Calculated properties

| Formula | Symmetry | System | Functional | Remark | Result |
|---|---|---|---|---|---|
| ordered Ta2Mo0.5W0.5O6 | C2/m | - | r²SCAN | - | largest on-site spin moment 1.959 μB |
| Ba2Cu2Cr2TeS5 | Pm | - | GGA-PBEsol | - | largest on-site spin moment 2.832 μB; mixing enthalpy with respect to P21/m BaCuCrTe3 and P21/m BaCuCrS3 44.08 meV per atom |
| CaGe2MnO7 | C2 | - | optB86b-vdW+U | - | largest on-site spin moment 3.013 μB |
| scheelite-type strontium molybdate | - | vanadium at the Sr position, on 1 of 8 sublattice sites | HSE | doubtful: two programs disagree under PBEsol | largest on-site spin moment 2.400 μB |